[r²SCAN] hexagonal SrPd6As4 [P-6m2, No. 187]: density = 8.96 g/cm^3, energy above the convex hull of competing phases = 50 meV per atom, atomisation energy per atom = 3.99 eV per atom, electronic DOS g(EF) = 0.54 per eV per atom
[r2SCAN+rVV10] LiInGeSe4 [I-4], no spin: density = 4.73 g/cm^3, atomisation energy per atom = 3.45 eV per atom
[r²SCAN] tetragonal CuPN2 [I-42d, No. 122], no spin: density = 5.32 g/cm^3, atomisation energy per atom = 4.48 eV per atom
[r²SCAN] wurtzite indium phosphide: density = 4.70 g/cm^3, energy above the convex hull of competing phases = -277 meV per atom, atomisation energy per atom = 3.27 eV per atom [observed: InP (F-43m): density 4.79 g/cm³ (300 K), cohesive energy 155 kcal/mol, or 3.36 eV per atom (four-coordinate structure)]
[r2SCAN+rVV10] monoclinic LaSnSe3 [P21/c, No. 14]: density = 5.77 g/cm^3, energy above the convex hull of competing phases = 151 meV per atom, atomisation energy per atom = 4.42 eV per atom
[r²SCAN] orthorhombic MnCo5Al6 [Cmmm, No. 65]: density = 6.01 g/cm^3, energy above the convex hull of competing phases = 32 meV per atom, atomisation energy per atom = 4.50 eV per atom, electronic DOS g(EF) = 0.24 per eV per atom
[r²SCAN] tetragonal Cr5SiB2 [I4/mcm, No. 140], no spin: density = 6.47 g/cm^3, atomisation energy per atom = 4.55 eV per atom, electronic DOS g(EF) = 0.898 per eV per atom
[vdW-DF3-opt2] rhombohedral silicon monotelluride [R3m, No. 160]: density = 5.17 g/cm^3, energy above the convex hull of competing phases = 179 meV per atom
[r²SCAN] orthorhombic IrCu48Sn15 [Fmm2, No. 42]: density = 9.35 g/cm^3, energy above the convex hull of competing phases = 53 meV per atom, atomisation energy per atom = 3.76 eV per atom, electronic DOS g(EF) = 0.29 per eV per atom
[r²SCAN] monoclinic Ho2C2Se [C2/c, No. 15]: density = 8.08 g/cm^3, energy above the convex hull of competing phases = 33 meV per atom, electronic DOS g(EF) = 0.26 per eV per atom
[r²SCAN] trigonal MgRhBi2 [P-3m1, No. 164]: density = 9.45 g/cm^3, energy above the convex hull of competing phases = 11 meV per atom, atomisation energy per atom = 3.21 eV per atom, electronic DOS g(EF) = 0.39 per eV per atom
[r²SCAN] rhombohedral HfTa4Mo5 [R-3m, No. 166]: density = 13.58 g/cm^3, energy above the convex hull of competing phases = 44 meV per atom, atomisation energy per atom = 6.77 eV per atom, electronic DOS g(EF) = 0.90 per eV per atom